crystal	method	interfacial energy γ [J/m^2]
Pd2B/F-terminated diamond(110) stack	r2SCAN	-3.33